Computed values

When Ag3Te2Cl (space group P-1, triclinic) is calculated with r2SCAN+rVV10, the number of 4d electrons per silver atom in filled states is 9.9, the normalized first moment of the occupied Ag 4d projected density of states about the VBM is -4.14 eV, the number of 5s electrons per tellurium atom in filled states is 1.8, the normalized first moment of the occupied Te 5s projected density of states about the VBM is -11.67 eV, the number of 5p electrons per tellurium atom in filled states is 4.4 and the normalized first moment of the occupied Te 5p projected density of states about the VBM is -3.18 eV.
We ran r2SCAN+rVV10 on AuIn4S3 (space group Pmmn, orthorhombic) and found that its number of 5d electrons per gold atom in filled states is 9.6, its occupied Au 5d band center relative to the Fermi level is -4.95 eV, its number of 5s electrons per indium atom in filled states is 1.3, its occupied In 5s band center relative to the Fermi level is -5.35 eV, its number of 5p electrons per indium atom in filled states is 1.6 and its number of 3p electrons per sulfur atom in filled states is 4.6.